high-temperature V3O5
functional: rev-vdW-DF2
remark: not checked against measurements; open d shells are described poorly without a U
harmonic-phonon reaction enthalpy for formation from solid V and O2 gas (298 K, 1 bar): -2.468 eV per atom

CdCl2-type NiCl2 (R-3m)
functional: optB88-vdW//rev-vdW-DF2
remark: not checked against measurements; open d shells are described poorly without a U
harmonic-phonon reaction enthalpy for formation from solid Ni and Cl2 gas (298 K, 1 bar): -0.849 eV per atom

VP2 (C2/m)
functional: optB88-vdW//rev-vdW-DF2
remark: not checked against measurements
ΔfH at T = 298 K, harmonic, referenced to V(s) + black P: -0.600 eV per atom

CrB-type NiB
functional: r2SCAN+rVV10//rev-vdW-DF2
remark: not checked against measurements
formation enthalpy at 298 K including harmonic vibrational contributions: -0.265 eV per atom

Ti3O (P-31c)
functional: optB88-vdW//rev-vdW-DF2
remark: not checked against measurements
harmonic-phonon reaction enthalpy for formation from solid Ti and O2 gas (298 K, 1 bar): -1.519 eV per atom

β-PtI2
functional: RPBE//rev-vdW-DF2
remark: not checked against measurements
harmonic-phonon reaction enthalpy for formation from solid Pt and I2 gas (298 K, 1 bar): -0.135 eV per atom

Ti2P (P-62m)
functional: optB88-vdW//rev-vdW-DF2
remark: not checked against measurements
ΔfH at T = 298 K, harmonic, referenced to Ti(s) + black P: -1.068 eV per atom

MoBr4 (C2/m)
functional: r2SCAN+rVV10//rev-vdW-DF2
remark: not checked against measurements; open d shells are described poorly without a U
harmonic-phonon reaction enthalpy for formation from solid Mo and Br2 gas (298 K, 1 bar): -0.868 eV per atom

AlBr3 (P21/c)
functional: optB88-vdW//rev-vdW-DF2
remark: not checked against measurements
harmonic-phonon reaction enthalpy for formation from solid Al and Br2 gas (298 K, 1 bar): -1.406 eV per atom

IrF6 (Pnma)
functional: rev-vdW-DF2
remark: not checked against measurements; open d shells are described poorly without a U
harmonic-phonon reaction enthalpy for formation from solid Ir and F2 gas (298 K, 1 bar): -1.502 eV per atom

Nb3Cl7 (Cmce)
functional: RPBE//rev-vdW-DF2
remark: not checked against measurements
harmonic-phonon reaction enthalpy for formation from solid Nb and Cl2 gas (298 K, 1 bar): -1.179 eV per atom

Rh3P2 (P-4m2)
functional: optB88-vdW//rev-vdW-DF2
remark: not checked against measurements; has imaginary modes
ΔfH at T = 298 K, harmonic, referenced to Rh(s) + black P: -0.624 eV per atom